Calculated properties

Compound, Case, Functional, Remark, Distance from F to C (the 2 nearest C) [Å], Distance from F to C (the 3rd to 4th nearest C) [Å]
cubic diamond (C), "F_{i}, charge state +1", HSE06, "from a small supercell, whose images affect the defect strongly", 1.32, 1.89